{"compound": "amorphous Ga-Zn-O with Ga:Zn = 5:1", "system": "O atom (bonded to 2 Ga and 1 Zn at 1.85 to 1.95 Å), quenched structure 6, no defects", "method": "HSE06 on r²SCAN geometries", "remark": "such values missed their lab check; a learned potential made the glass", "C_Q(¹⁷O) [MHz]": 5.83}